{"compound": "Q³ α-cristobalite SiO2(101) surface (4.9 SiOH nm⁻²)", "system": "band of the C-H stretch of CH bonded to two C and Hf (5 modes per cell) at the reacting site before the step O-Hf(C5H5)(NMe2)(OH)* + H2O → O-Hf(C5H5)(OH)2* + HNMe2 (earlier: HfCp(NMe2)3 binds at O-H and loses NMe2 as HNMe2, then H2O replaces the grafted group's NMe2 with OH, releasing HNMe2), simulation cell of 1.6 nm²", "method": "r²SCAN+rVV10", "avg. bond length (stretching bonds) [angstrom]": 1.082, "axial component of the bond's Cartesian interatomic force constant [eV/Å²]": 33.6}
{"compound": "β-Si3N4(0001) with surface densities of 6.0 nm⁻² for NH2 and 6.0 nm⁻² for NH", "system": "band of the N-H stretch of weakly hydrogen-bonded NH bonded to two Si (one mode per cell) at the reacting site after the step N-H* + N-HfCl3* → (N)2HfCl2* + HCl (earlier: HfCl4 binds at N-H and loses Cl as HCl), simulation cell of 1.5 nm²", "method": "DFT-PBEsol", "remark": "another conformer than in r2SCAN+rVV10; the product may have lower forms", "avg. bond length (stretching bonds) [angstrom]": 1.033}